Computed values

rhombohedral Sn3C6Si [R3m]
functional: PET-OMat-S (machine-learned potential)
enthalpy of formation: 0.96 eV per atom

monoclinic ZnAu2GeS2Se2 [C2]
functional: r²SCAN
enthalpy of formation: -0.39 eV per atom

HfRh2Ni [P4/mmm]
functional: HSE06
enthalpy of formation: -0.77 eV per atom

cubic IrLiIn2 [Fm-3m]
functional: BEEF-vdW
enthalpy of formation: -0.28 eV per atom

orthorhombic Pb3Si2C3 [Fmm2]
functional: LDA
remark: doubtful: it includes the strain energy of another functional's geometry
enthalpy of formation: 0.82 eV per atom

monoclinic K6Zn3O [C2/m]
functional: PBEsol
enthalpy of formation: -0.18 eV per atom

orthorhombic ScAl2B2N5 [Imm2]
functional: PBEsol
enthalpy of formation: -1.09 eV per atom

tetragonal LaHfGe [P4/nmm]
functional: HSE06
enthalpy of formation: -0.67 eV per atom